When a surface Mo atom (bonded to 10 Mo, and to F of the adsorbate; 0.1 Å above the adsorbate-free surface's top heavy atom) beside reacted SiMe3F (split into C2H6FSi (on Mo) and CH3 (on Mo)) on pristine molybdenum (110) substrate (0.89 nm⁻² coverage) is calculated with r2SCAN+rVV10 (remark: other products may be lower), the length of the shortest molybdenum–molybdenum bond is 2.68 Å, the length of the longest molybdenum–molybdenum bond is 3.19 Å and the distance from surface Mo to the bonded F atom of the adsorbate is 2.32 Å.